DFT results

| Formula | Case | Method | Remark | N↑ − N↓ in the atom's Voronoi cell [electrons] | PAW-sphere s spin population of the atom [electrons] | l = 1 component of the spin population in the atom's PAW sphere [electrons] |
|---|---|---|---|---|---|---|
| zinc-blende Si₀.₅Ge₀.₅ | defect pair of an O interstitial and P replacing Ge, an ordered alloy, charge 0, spin 1/2, about Cs symmetry, nucleus: Ge with 4 Si at 2.40 to 2.41 Å, 7.86 Å from the atom with the most spin, mean of 4 alike | HSE06 | this charge is never the stable one; probably depends on the cell's size; sensitive to the k-mesh | 0.009 | 0.003 | 0.002 |